DFT results

Within DFT (r2SCAN), the (331) facet of cubic Ca2PtAu (Fm-3m) is found to have a specific surface energy of 0.81 J m-2.

Within the study of a defect (r2SCAN+rVV10, against HSE06's band edges), interstitial H in 4H-SnS2 (P63mc) is found to have a ΔH_f of the defect at E_F = E_VBM + E_g/2 in its most favorable growth limit of 0.56 eV.

orthorhombic NdCdSn (Pnma) was studied in DFT (r2SCAN), where its formation energy equals -0.64 eV/atom.

The (101) facet of tetragonal Er3Pt2 (I4/mcm) was studied in DFT (r2SCAN), where its specific surface energy equals 1.22 J m-2.